Simulation summary

Compound; Space group; Method; Lattice thermal conductivity in HSE06 at 300 K in the best direction [W/(m K)]
Mg2Sn3O8; P63mc; HSE06; 13.70
AgAlSiTe4; I-4; HSE06; 2.42